Compound & Symmetry & Method & Remark & Result \\
\hline
As$_{2}$MnSe$_{4}$ & R$\bar{3}$m, no. 166 & r2SCAN+rVV10 & - & largest atomic magnetic moment 4.28 μ_B; μ_0M_s 0.00 T; magnetic energy difference ΔE = E$_{other}$ − E$_{FM}$ (lowest-energy other order) -4 meV per magnetic atom \\
Ag2InGaSe4 & I-4 & r²SCAN & - & density 5.62 g cm⁻³; formation energy with respect to competing phases 1 meV atom⁻¹; cohesive energy 3.17 eV atom⁻¹ \\
OSnTi$_{3}$ & Cmcm, no. 63 & r²SCAN & - & bulk modulus B$_{0}$ 146 GPa \\
Hf$_{2}$N$_{3}$Ti(001) surface & I4/mmm, no. 139 & PET-MAD, on structures that it relaxed and DFT didn't & on (001), with the saddle 0.01 eV below the gas & H$_{2}$O dissociation barrier starting from the gas-phase molecule, with energies and relaxed structures from a machine-learned interatomic potential 0.00 eV \\